| Crystal | Space group | Theory | Remark | E_form [eV/atom] |
|---|---|---|---|---|
| Sn2HfS3Se3 | P3m1 | rVV10 | - | -0.7 |
| SnGe2Si2 | No. 8 | TPSS | doubtful: it includes the strain energy of another functional's geometry | 0.1 |
| In2GaAsSb2 | P-4m2 | AM05 | - | -0.1 |
| BaZnSi3 | No. 119 | optB86b-vdW | - | -0.2 |
| Ag3Co4Si4 | No. 217 | MS2 | - | 0.1 |
| Mg3Pd3Zn2 | No. 71 | HSE06 | doubtful: it relaxed to a cell whose proportions differ from the given one's by over 8% | -0.7 |
| CuInSn2O6 | R3 | MACE-MPA-0 (machine-learned potential) | - | -1.5 |
| Ag2Ga3 | P-3m1 | RPA@r2SCAN | - | 0.1 |